Crystal & Case & Theory & Remark & gas-phase electronic component of the free-energy barrier at 25 °C [kJ mol⁻¹] & Continuum solvation contribution to ΔG‡ at 25 °C [kJ mol⁻¹] & Contribution of the zero-point energy change to the free energy of activation at 25 °C [kJ mol⁻¹] & Thermal enthalpy term in the activation free energy at 25 °C [kJ mol⁻¹] & Entropic contribution (−TΔS‡) to the Gibbs free energy of activation at 25 °C [kJ mol⁻¹] \\
\hline
the aqueous cleavage of the B-O bond of B(OH)2-OSi(OH)3 (a cluster model of borosilicate glass) by acid hydrolysis with H3O⁺ & 6 further explicit waters, etchant at 1 mol/L, associative path & ωB97M-V/SMD//B3LYP-D4 & this method missed its lab check; probably too high, as the hydronium must stay beside the bond & -64.7 & 45.6 & 10.9 & -4.6 & 65.8 \\
Si–Si bond cleavage in the silicon cluster model SiF3-SiH3 by OH⁻ in the presence of N(CH3)4⁺ in aqueous solution & associative reaction path, 1 M etchant as a preformed complex, 3 added explicit waters & ωB97M-V/SMD//B3LYP-D4 & this method missed its lab check & 76.9 & 5.3 & -7.5 & -0.9 & 1.8 \\
breaking of the Si-Ge bond in a cluster model of SiGe, Si(GeH3)(OH)2-GeH3, on reaction with HF2⁻ in the aqueous phase & plus 2 explicit H2O, etchant conc. 1 M, proceeding associatively & ωB97M-V/SMD//B3LYP-D4 & this method missed its lab check; ωB97M-V's barriers for Ge and SiGe are far above those from measured etch rates & -83.1 & 70.6 & 8.0 & -0.1 & 51.2 \\
HF cleavage of the Si-O bond of Si(C2H5)(CH3)2-OSiH3, a cluster model of a silylated oxide or low-k film, in water & direct mechanism with no adduct intermediate, 3 additional explicit waters, etchant concentration 1 mol/L & ωB97M-V/SMD//B3LYP-D4 & this method missed its lab check & 84.2 & -39.0 & 4.3 & -2.9 & 58.6 \\
Si-N bond breaking by 2 HF (aqueous, Si3N4 cluster model Si(NHSiH3)(OH)2-NHSiH3) & associative reaction path, 1 M etchant as a preformed complex, 3 added explicit waters & ωB97M-V/SMD//B3LYP-D4 & this method missed its lab check; ωB97M-V's Si-N barriers are far below those from measured etch rates & -16.3 & -12.9 & 16.6 & -0.7 & 56.8 \\
the aqueous cleavage of the Si-C bond of Si(OH)3-CH2F (a cluster model of a low-k film, as made or after a plasma) by HF2⁻ & 3 further explicit waters, etchant at 1 mol/L, associative path & ωB97M-V/SMD//B3LYP-D4 & this method missed its lab check; B3LYP-D4 and ωB97M-V disagree, so the saddle may be misplaced & 10.1 & 62.4 & 4.4 & 1.9 & 49.0 \\
breaking of the Si-Ge bond in a cluster model of SiGe, SiH2(GeH3)-GeH3, on reaction with OH⁻ in the aqueous phase & plus 4 explicit H2O, etchant conc. 1 M, proceeding associatively & ωB97M-V/SMD//B3LYP-D4 & this method missed its lab check; ωB97M-V's barriers for Ge and SiGe are far above those from measured etch rates & -56.8 & 44.3 & 9.5 & -0.8 & 54.9 \\
the aqueous cleavage of the Si-N bond of Si(NH2)3-NH2 (a cluster model of silicon nitride) by H3PO4 & 4 further explicit waters, etchant at 1 mol/L, associative path & ωB97M-V/SMD//B3LYP-D4 & this method missed its lab check; ωB97M-V's Si-N barriers are far below those from measured etch rates & 52.5 & 9.9 & -10.1 & 2.3 & -4.9 \\
Si–O bond cleavage in Si(OH)3-OTi(OH)3 (titanium silicate cluster model) by HF in aqueous solution & plus 3 explicit H2O, etchant conc. 1 M, proceeding associatively & ωB97M-V/SMD//B3LYP-D4 & this method missed its lab check; the metal has fewer neighbors than in many solids, so may react far more easily than its film; the metal may hold too few waters; forms with a further bridge, which can be much lower, were left out & -0.3 & 34.5 & -0.3 & -3.2 & 7.2 \\
oxidation of the Si–Si bond in the silicon cluster model Si(OH)3–SiH2OH by aqueous peracetic acid & 3 extra explicit H2O, [etchant] = 1 M, multistep oxidation pathway & ωB97M-V/SMD//B3LYP-D4 & this method missed its lab check; a lower path may exist & 57.3 & -39.8 & 9.7 & -4.8 & 62.6 \\
F⁻-induced Si–O bond scission in the SiO2 model cluster Si(OSiH3)F2-OSiH3 in water & plus 4 explicit H2O, etchant conc. 1 M, proceeding associatively & ωB97M-V/SMD//B3LYP-D4 & this method missed its lab check & 103.8 & -52.3 & -10.5 & -6.9 & 15.6 \\
the aqueous cleavage of the Si-N bond of SiF3-N(SiH3)2 (a cluster model of silicon nitride) by acid hydrolysis with H3O⁺ & 2 further explicit waters, etchant at 1 mol/L, associative path & ωB97M-V/SMD//B3LYP-D4 & this method missed its lab check; ωB97M-V's Si-N barriers are far below those from measured etch rates & 19.3 & -10.2 & 6.6 & -4.5 & 62.8 \\
reaction of HF with WO2(OH)–OWO2OH (model compound for WO3) that cleaves the W–O linkage in aqueous solution & with 2 extra explicit water molecules and 1 M etchant, route where the new group first attaches to the metal & ωB97M-V/SMD//B3LYP-D4 & this method missed its lab check; a lower path may exist; rough, as its top isn't a saddle; the metal has fewer neighbors than in many solids, so may react far more easily than its film; the metal may hold too few waters; ωB97M-V's barriers on metals are below measured ones; forms with a further bridge, which can be much lower, were left out & 14.1 & 30.7 & -2.8 & -2.8 & 6.9 \\
the aqueous cleavage of the Si-C bond of SiF3-CH2SiH3 (a cluster model of SiC or SiCO) by OH⁻ with N(CH3)4⁺ & 3 further explicit waters, etchant at 1 mol/L, its parts already together, associative path & ωB97M-V/SMD//B3LYP-D4 & this method missed its lab check & 160.3 & -16.6 & -9.6 & -4.5 & 10.9 \\
wet chemical oxidation of the Ge-Se bond in GeSe (cluster model GeH2(OH)-SeGeH3) by aqueous Br2 & 3 extra explicit H2O, [etchant] = 1 M, multistep oxidation pathway & ωB97M-V/SMD//B3LYP-D4 & this method missed its lab check; a lower path may exist; rough, as its top isn't a saddle & -78.4 & 41.3 & 7.7 & -1.4 & 56.8 \\
acidic Ge–Si hydrolysis (cluster: Ge(SiH3)3-SiH3, model for: SiGe, etchant: aq. H3O⁺) & reactants plus 3 explicit H2O, etchant conc. 1 M, dissociative mechanism & ωB97M-V/SMD//B3LYP-D4 & this method missed its lab check; ωB97M-V's barriers for Ge and SiGe are far above those from measured etch rates & 107.2 & 56.0 & -4.5 & -0.1 & 53.2 \\